DFT (PBE) run on (100) In₃P₂Sb surface (space group I-4m2, no. 119), 6.6-Å-thick slab finished: ionization potential = 4.7 eV